{"formula": "Nb9Se2Te4", "sg": "C2/m, No. 12", "xc": "PET-MAD-S 1.6 (machine-learned potential)", "remark": "doubtful: it includes the strain energy of another functional's geometry", "enthalpy of mixing ΔH_mix from the I4/mmm end members Nb3Te2 and Nb3Se2 [meV per atom]": -1.317}